Experimentally, the (111) surface of Pt (Fm-3m) has a work function of 5.7 eV ((111) face, experimental).
Q: What does PBEsol give for a (1 1 1)-oriented surface of cubic Pt (platinum) [Fm-3m] (11.5 Å slab)?
A: The work function is 5.8 eV.

Task: estimate the PBE result for a (10-10) film of Ru (ruthenium metal) (thickness t ≈ 9 Å).
Answer: work function 4.8 eV

Task: estimate the WC result for a (1 0 1)-oriented surface of tetragonal FeMn [P4/mmm] (7.9 Å slab) (remark: doubtful).
Answer: work function 4.9 eV

Q: What does r²SCAN give for a (1 0 0)-oriented surface of tetragonal Si2Zr3 [P4/mbm] (10.7 Å slab)?
A: The work function is 3.5 eV.

In the lab, WSi2 (I4/mmm) shows a work function of 4.62 eV.
Q: What does r2SCAN+SOC give for a (0 0 1)-oriented surface of tetragonal tungsten disilicide (11.7 Å slab)?
A: The work function is 4.6 eV.

Q: What does RPBE give for a (1 0 0)-oriented surface of monoclinic Cu2IN [C2] (7.0 Å slab)?
A: The work function is 5.5 eV.

Task: estimate the PBEsol result for a (100) film of AgIn (slab thickness of about 7 Å, indexed in the ordered cell, In atoms nearest the surface replaced with Bi).
Answer: work function 4.2 eV

Task: estimate the PBE result for a (001) film of NiSi (nickel monosilicide) (thickness of about 11 Å, with substitution of the outermost Ni by Pd).
Answer: work function 4.5 eV

Q: What does r²SCAN give for a (0 0 1)-oriented surface of MoSi2-type CuHf2 [I4/mmm] (5.6 Å slab)?
A: The work function is 3.8 eV.

Task: estimate the PBEsol result for a (1 1 0)-oriented surface of tetragonal GeSiW [I4mm] (13.8 Å slab).
Answer: work function 4.4 eV

Q: What does PBEsol give for a (1 1 0)-oriented surface of tetragonal N2TiZr [P4/mmm] (8.8 Å slab)?
A: The work function is 2.4 eV.

Q: What does PBEsol give for a (11-20)-oriented surface of rhombohedral AlTa [R-3m] (8.8 Å slab)?
A: The work function is 3.8 eV.